Computed values

PtTeI8 (space group P2, #3)
functional: HSE06
calculated VBM–CBM gap: 1.37 eV

Cs2ThCl6 (space group P-3m1)
functional: r2SCAN
calculated VBM–CBM gap: 5.21 eV